Compound	Symmetry	Case	Method	Remark	Quadrupole coupling eQVzz/h of ²⁵Mg [MHz]	Field-gradient asymmetry η	Net spin on the atom (in its Voronoi cell) [electrons]
MgO	Fm-3m	Ga on Mg's site, charge 0, spin 1/2, about Oh symmetry, nucleus: Mg with 6 O at 2.10 to 2.11 Å, 2.99 Å from the atom with the most spin, mean of 12 alike	HSE06 hybrid DFT	this charge is never the stable one	0.98	0.25	0.001